We ran harmonic transition-state theory on rev-vdW-DF2 on the reaction Ti(N(CH3)2)2N* → Ti(N(CH3)2)N* + N(CH3)2* on N/Ti-terminated TiN(100) (remark: this method missed its lab check on barriers) and found that its log10(kf/s⁻¹) at 200 °C is -6.7, its log10(kf/s⁻¹) at 300 °C is -3.3, its log10(kf/s⁻¹) at 400 °C is -0.8 and its log10 kb (s⁻¹ per site, unit coverages) at 300 °C is 9.1.
When an M-phase (P21/c) Hf0.5Zr0.5O2 (110) film with 8 layers of metal ions and vacuum on both sides (Hf planes alternating with Zr planes, H2O coverage: 3 per 38 Å² cell on each face) is calculated with r2SCAN on r2SCAN+rVV10 geometries (remark: not checked against measurements; sensitive to the arrangement of H), the absolute vacuum-level difference between the two surfaces is 0.11 eV.
We ran ωB97M-V/SMD//B3LYP-D4 with no outer waters on the aqueous conversion of [WO(HO2)(O2)2(H2O)]⁻ (distorted pentagonal bipyramidal, singlet, ligand bound by 5 O, protonated at O) to [WO(H2O2)(O2)2(OH)]⁻ (pentagonal bipyramidal, singlet, ligand bound by 4 O and 1 OH, protonated at O and coordinated O) (balanced by liquid water; ligand, in any protonation state: peroxide) (remark: not checked against measurements; a structure keeps a stray imaginary mode) and found that its standard Gibbs free energy change at 25 °C is 2.4 kJ mol⁻¹.
We ran HSE06 on r2SCAN+rVV10 geometries on HfO2 + 9.38 at.% Co (cation basis), orthorhombic Pbca, antipolar, with 4.69% of O sites empty to balance the dopant charge (zero pressure, one Hf29Co3O61 SQS) (remark: not checked against measurements) and found that its E − E_Pca2_1 is -9.4 meV per formula unit.
We ran hybrid DFT (HSE06) on Co on Si's site in diamond cubic Si in Fd-3m (charge -1, spin 1, about Cs symmetry, nucleus: Si with 4 Si at 2.34 to 2.36 Å, 5.93 Å from the atom with the most spin) (remark: the isotropic part lacks core polarization) and found that its eigenvalue of A(²⁹Si) closest to zero is -6.29 MHz, its middle principal silicon-29 HFC value by magnitude is -6.52 MHz and its largest-magnitude principal value of the ²⁹Si hyperfine tensor is -8.97 MHz.
When the gas-phase dissociation ZrCl3(OiPr) → ZrCl2(OiPr) + Cl is calculated with B2GP-PLYP-D3(BJ)//ωB97X-D3(BJ) (remark: not checked against measurements), the BDE(0 K) is 5.06 eV.
When one Fe atom on a free-standing octahedral (1T) PtSe2 monolayer missing one Se atom from the upper face and a nearest Se atom from the lower face is calculated with RPBE on r2SCAN+rVV10 geometries (remark: the same calculation in r2SCAN+rVV10 missed its lab check), the depth of the deepest binding site below the free-atom energy (positive if bound) is 3.74 eV, the relative energy of the permeation transition state (reference: isolated atom) is -3.19 eV, the energy of the lowest-energy site referenced to the adatom on the pristine sheet is -2.10 eV and the transition-state energy for passing through the sheet, relative to an adatom on the pristine sheet is -1.56 eV.
When a C atom (in C4H9O; bonded to 2 H, O and C) of reacted butanal (turned into C4H9O (with H from the slab, on Ru)) on Ru(0001), with a full layer of H in fcc hollows (coverage 0.99 per nm²) is calculated with PBEsol ΔSCF on r2SCAN+rVV10 geometries (remark: its lab check passed, but had no case like this; other products may be lower), the EB(C 1s) (EF = 0, calibrated to one experimental line) is 285.88 eV.